DFT results

| Formula | Space group | Theory | Result |
|---|---|---|---|
| NiIr₂Pt | P4mm, No. 99 | r²SCAN+SOC | m_L(Ni) with spins along the c direction 0.029 μ_B; orbital moment of Ni for a-axis magnetisation 0.011 μ_B |
| Ba₃AcIr₂O₉ | P6₃/mmc, No. 194 | HSE06 | theoretical bandgap 0.73 eV |